First-principles data

Formula & System & Theory & Remark & Mean net atomic charge (Bader) before modification, surface F that gains 1 added H neighbors [e] & Mean QTAIM (Bader) atomic charge of surface F in the modified surface, 1 added H attached [e] \\
\hline
rearranged fluorinated m-HfO₂(1̄11) with surface F, after HF adsorption to a coverage of 0.8 nm⁻² & 1.31 nm² cell & r2SCAN+rVV10 & a rebuilt layer, which a real surface needn't reach & -0.67 & -0.76 \\